PBEsol on HSE06 geometries run on cubic boron nitride, (Hᵢ–C_B) defect complex, charge -1, spin 1/2, about Cs symmetry, nucleus: B with 4 N at 1.54 to 1.57 Å, 2.43 Å from the atom with the most spin, mean of 2 alike (remark: this charge is never the stable one) finished: isotropic ¹¹B hyperfine coupling a = 12.5 MHz, axial ¹¹B hyperfine coupling b (A∥ = a + 2b) = 1.57 MHz, quadrupole coupling eQVzz/h of ¹¹B = -0.14 MHz, net spin on the atom (in its Voronoi cell) = 0.020 electrons
r2SCAN on HSE06 geometries run on aluminum nitride, (Nᵢ–B_Al) defect complex, charge 0, spin 1/2, about Cs symmetry, nucleus: B with 4 N at 1.51 to 1.64 Å, part of the defect, 1.51 Å from the atom with the most spin (remark: in a test radical the isotropic part was over 25% off the all-electron value) finished: isotropic ¹¹B hyperfine coupling a = -21.5 MHz, axial ¹¹B hyperfine coupling b (A∥ = a + 2b) = 2.36 MHz